First-principles data

Crystal	System	Method	Remark	Result
bare Co(0001)	surface Co atom (bonded to H and 9 Co, and to Si of the adsorbate; 0.1 Å above the adsorbate-free surface's top heavy atom; one of 4 alike) beside reacted Si2H6 (split into H4Si2 (on Co) and 2 × H (on Co)), coverage 1.19 per nm²	r2SCAN ΔSCF on r2SCAN+rVV10 geometries	its lab check passed, but had no case like this; other products may be lower; about the mean of a spin-split line	ΔE_B(Co 2p3/2) relative to the substrate line -0.02 eV; initial-state contribution to the Co 2p3/2 core-level shift relative to the substrate peak -0.12 eV; relaxation contribution to the Co 2p3/2 chemical shift with respect to the substrate peak 0.10 eV
bare CoSi2(111), ending in a Si-Co-Si trilayer	surface Co atom (bonded to 7 Si, and to Cl of the adsorbate; 0.5 Å below the adsorbate-free surface's top heavy atom) beside adsorbed atomic Cl, coverage 0.91 per nm²	PBEsol ΔSCF on r2SCAN+rVV10 geometries	its lab check passed, but had no case like this	ΔE_B(Co 2p3/2) relative to the substrate line -0.31 eV